At the r2SCAN level, a Ga<sub>Sn</sub> center (site 1 of 2) in AuAg<sub>12</sub>Sn<sub>3</sub> (space group Amm2, no. 38) (1 of 6 replaced) shows a D(E) averaged from about 0.4 eV below to about 0.4 eV above E<sub>F</sub> of 0.283 states/eV per atom.
According to PBEsol, V2W (space group Fd-3m) has a D(E) averaged from about 0.4 eV below to about 0.4 eV above E<sub>F</sub> of 0.667 states/eV per atom, a G<sub>H</sub> of 100.0 GPa, an E<sub>VRH</sub> of 264.9 GPa, an elastic tensor component C<sub>11</sub> of 393.8 GPa, an elastic tensor component C<sub>12</sub> of 180.2 GPa and an elastic tensor component C<sub>44</sub> of 95.74 GPa.
According to PBEsol, In substituting for Ge in Sr2Pt3Al4Ge (space group P-4m2) (1 in 4) has a D(E) averaged from about 0.4 eV below to about 0.4 eV above E<sub>F</sub> of 0.493 states/eV per atom.
At the r2SCAN level, V4PS8 (space group F-43m) shows a D(E) averaged from about 0.4 eV below to about 0.4 eV above E<sub>F</sub> of 0.401 states/eV per atom, a spin polarization around the Fermi energy of -54.57 % and a maximum local spin moment of 0.955 Bohr magnetons.
According to PBEsol, an In<sub>Sn</sub> center in TiSnS<sub>4</sub> (space group Pnc2, no. 30) (1 of 4 replaced) has a D(E) averaged from about 0.4 eV below to about 0.4 eV above E<sub>F</sub> of 0.366 states/eV per atom.
At the HSE06 level, a Li<sub>Pd</sub> center in Y<sub>3</sub>PdAg<sub>2</sub> (space group P-3m1, no. 164) (1 of 6 replaced) shows a D(E) averaged from about 0.4 eV below to about 0.4 eV above E<sub>F</sub> of 0.567 states/eV per atom.
According to HSE06, LaPt<sub>4</sub>Al<sub>3</sub> (space group R-3m, no. 166) has a D(E) averaged from about 0.4 eV below to about 0.4 eV above E<sub>F</sub> of 0.243 states/eV per atom.
According to r2SCAN, ZrTaNb4N6 (space group P3m1) has a D(E) averaged from about 0.4 eV below to about 0.4 eV above E<sub>F</sub> of 0.235 states/eV per atom.